First-principles data

Calculations on half-Heusler ZnLiSb with r2SCAN yield a density of 5.05 g/cm³, an energy above competing phases of 10 meV/atom and a cohesive energy of 2.31 eV/atom. As measured, ZnLiSb (GaGeLi type, P63mc) has a density of 5.222 g/cm³. Calculations on cubic Cu2Li [Fd-3m] (pair: Cu Li) with a learned potential yield a cost of the cheapest exchange of two atoms by a learned potential, in cells that it relaxed and DFT didn't of 0.64 eV and a height of the lowest other order in the smallest cells, or in any if it lies clearly below the crystal, by a learned potential, in cells that it relaxed and DFT didn't of 87 meV per atom. Calculations on Ge2Te3 [P-31m] with r2SCAN yield a bulk modulus of 10 GPa. With r²SCAN+rVV10, we obtain for orthorhombic VInO4 a shear modulus of 45 GPa and a Young's modulus of 116 GPa. With r2SCAN, we obtain for cubic FeVSb a shear modulus of 44 GPa and a Young's modulus of 108 GPa. With r2SCAN, we obtain for β-GaO2H a bulk modulus of 153 GPa. Calculations on B1 CaPo with G0W0 with the Wannier-Mott model (from r²SCAN) (remark: with the binding by the Wannier-Mott model) yield an energy of the lowest direct exciton by G0W0 and the Bethe-Salpeter equation of 3.04 eV. With r2SCAN, we obtain for hexagonal AlB2 [P6/mmm] a density of 3.17 g/cm³, an energy above competing phases of 18 meV/atom and a states at Fermi level of 0.12 per eV per atom. Experimentally, it has a density of 3.19 g/cm³ (hexagonal, X-ray). Calculations on orthorhombic TiAlNaO4 [Pmc2_1] with r²SCANh yield an energy of formation of -3.06 eV/atom. Calculations on FeGeO3 clinopyroxene [C2/c] with r²SCAN+U yield a shear modulus of 53 GPa and a Young's modulus of 139 GPa. Calculations on ZrOTe [P4/nmm] with r²SCAN+rVV10 yield a shear modulus of 38 GPa and a Young's modulus of 92 GPa. Calculations on tetragonal Tc2Nb3 [I4/mmm] with r²SCAN+rVV10 yield a net moment of 0.00 μB/atom. With HSE06, we obtain for rhombohedral AgBa2O2Cl [R-3m] a calculated band gap of 4.03 eV. With r2SCAN, we obtain for hexagonal Ga3IrTm2 [P6_3/mmc] a volume of 19.0 Å³/atom. Calculations on orthorhombic Pt2Li2H5 [Imma] with r²SCANh yield a volume of 8.7 Å³/atom. With r²SCAN+rVV10, we obtain for the (0001) face of hexagonal In2Rb2As2O [P6_3/mmc] (remark: may be polar) a surface energy of 0.88 J/m2.